crystal & symmetry & method & result \\
\hline
HoCu3Mn4O12 & Im-3, #204 & r2SCAN+U & Ho 5d PDOS per atom integrated over occupied states 1.1; Ho 5d-band center vs. EF (occupied states) -4.42 eV; Cu 3d PDOS per atom integrated over occupied states 9.2; Cu 3d-band center vs. EF (occupied states) -4.31 eV; Mn 3d PDOS per atom integrated over occupied states 4.8; Mn 3d-band center vs. EF (occupied states) -5.05 eV \\
Ba3Fe2RhO9 & P63mc & r2SCAN+U & O 2p PDOS per atom integrated over occupied states 5.1; DOS-weighted average of E − E_VBM over occupied O 2p states -2.30 eV \\